PBE0-D3(BJ)//ωB97X-D3(BJ) gives the gas-phase electron–CoOF collision process yielding the CoF⁺ fragment ion, a neutral O atom and 2 free electrons (remark: not checked against measurements) a thermodynamic threshold (T = 0 K) of 13.01 eV.